DFT results

| compound | symmetry | method | calculated min. direct gap [eV] |
|---|---|---|---|
| CsMg2Zn2P3 | P-4m2 | hybrid DFT (HSE06) | 2.03 |